First-principles data

Q: What does DFT (PBEsol) give for Ti3IrN [#74]?
A: The volumetric mass density is 8.74 g/cm³, the E_compound − E_competing phases is -12 meV atom⁻¹ and the density of states at the Fermi level is 0.43 per eV per atom.

Task: estimate the r2SCAN meta-GGA result for TaNb2C3 [#12].
Answer: volumetric mass density 9.95 g/cm³, E_compound − E_competing phases 13 meV atom⁻¹, cohesive energy per atom 7.94 eV/atom and density of states at the Fermi level 0.31 per eV per atom

Task: estimate the r²SCAN+rVV10 result for La4ScTe5 [#166].
Answer: volumetric mass density 6.45 g/cm³, E_compound − E_competing phases 29 meV atom⁻¹, cohesive energy per atom 5.08 eV/atom and density of states at the Fermi level 0.69 per eV per atom

Task: estimate the r2SCAN meta-GGA result for Ca5MgO6 [#12].
Answer: volumetric mass density 3.41 g/cm³, E_compound − E_competing phases 58 meV atom⁻¹ and cohesive energy per atom 5.55 eV/atom

Task: estimate the r²SCAN+rVV10 result for Zn3TeS2 [#9].
Answer: volumetric mass density 4.88 g/cm³, E_compound − E_competing phases 40 meV atom⁻¹ and cohesive energy per atom 3.06 eV/atom

Q: What does r2SCAN meta-GGA give for MgCd3S4 [#215]?
A: The volumetric mass density is 4.12 g/cm³, the E_compound − E_competing phases is 11 meV atom⁻¹ and the cohesive energy per atom is 3.11 eV/atom.

Q: What does r2SCAN meta-GGA give for NaSrBr3 [#63]?
A: The volumetric mass density is 3.89 g/cm³, the E_compound − E_competing phases is 6 meV atom⁻¹ and the cohesive energy per atom is 3.54 eV/atom.

Task: estimate the r2SCAN meta-GGA result for ZrMnGe2 [Pbam].
Answer: volumetric mass density 7.35 g/cm³, E_compound − E_competing phases -3 meV atom⁻¹, cohesive energy per atom 4.71 eV/atom and density of states at the Fermi level 0.43 per eV per atom

Q: What does LAK give for Cs2Te4O9 [#122]?
A: The volumetric mass density is 4.93 g/cm³.

Q: What does r2SCAN meta-GGA give for MnSiO3 [#15]?
A: The volumetric mass density is 3.76 g/cm³, the E_compound − E_competing phases is -3 meV atom⁻¹ and the cohesive energy per atom is 5.88 eV/atom.
Measurements on MnSiO3 (rhodonite, P-1) find a density of 3.6 g/cm³.

Task: estimate the r2SCAN meta-GGA result for ScBC [#194].
Answer: volumetric mass density 4.20 g/cm³, cohesive energy per atom 6.60 eV/atom and density of states at the Fermi level 0.116 per eV per atom

Task: estimate the r²SCAN+rVV10 result for Rb2PdF5 [P4/mmm].
Answer: volumetric mass density 4.15 g/cm³, E_compound − E_competing phases 9 meV atom⁻¹ and cohesive energy per atom 3.70 eV/atom

Task: estimate the r²SCAN+U result for KNa2BaFeTi3Si4O18 [P1].
Answer: volumetric mass density 3.59 g/cm³ and E_compound − E_competing phases 9 meV atom⁻¹

Q: What does r2SCAN meta-GGA give for KAgZrS3 [Cmcm]?
A: The volumetric mass density is 4.00 g/cm³, the E_compound − E_competing phases is 38 meV atom⁻¹ and the cohesive energy per atom is 4.39 eV/atom.

Q: What does r2SCAN meta-GGA give for MnGa2S4 [I-4]?
A: The volumetric mass density is 3.50 g/cm³, the E_compound − E_competing phases is -17 meV atom⁻¹ and the cohesive energy per atom is 3.87 eV/atom.
Experiment gives MnGa2S4 (α, C2/c) a density of 3.6 g/cm³ (X-ray density).

Task: estimate the r2SCAN meta-GGA result for Sc3SnO [#127].
Answer: volumetric mass density 5.07 g/cm³, E_compound − E_competing phases 61 meV atom⁻¹, cohesive energy per atom 5.27 eV/atom and density of states at the Fermi level 0.60 per eV per atom